Simulation summary

[HSE06@PBE] As2 O5 in Fdd2, no. 43, under biaxial strain of -1.2% in the (100) plane: calculated smallest direct gap = 4.050 eV
[PBEsol] BaHfN2 in R3m, +2.4% biaxial strain in the (0001) plane: lowest optical phonon at the zone centre (negative if imaginary) = 74.50 cm⁻¹, mean electronic relative permittivity = 7.016